formula; space group; method; remark; ΔEf [eV atom⁻¹]
C3 Ge3 Hf1 Si5; P3m1, No. 156; DFT-PBEsol; -; 0.13
LiCuAlGaSe4; Ama2; DFT-r2SCAN; doubtful: it includes the strain energy of another functional's geometry; -0.90
As2 C1 Na2; I4/mmm, No. 139; PET-MAD-S 1.6 (machine-learned potential); -; 0.14
C1 Zr3; P6_322, No. 182; r²SCAN+rVV10; -; -0.48
Hg4 La3 Pd4; Immm, No. 71; SevenNet-0 (machine-learned potential); -; -0.62
As1 Bi1 Pb1 S5; P-1, No. 2; SevenNet-0 (machine-learned potential); -; -0.24
Hg3 Mg1 S4; C2/m, No. 12; DFT-PBEsol; -; -0.40
Co3 Ni1 Pt2; P3m1, No. 156; DFT-r2SCAN; -; -0.02